Computed values

cubic perovskite LiBaF₃, (211) facet
functional: r2SCAN meta-GGA
surface energy: 0.7 J/m²

niobium sulfide Nb₂S₃ [Pc, no. 7], (100) facet
functional: r2SCAN meta-GGA
surface energy: 0.1 J/m²

cesium sulfide Cs₂S [I4/mcm, no. 140], (301) facet
functional: r2SCAN+rVV10
remark: perhaps lowered by a distortion
surface energy: 0.2 J/m²

half-Heusler HfPtGe [F-43m], (110) surface
functional: r2SCAN meta-GGA
surface energy: 2.2 J/m²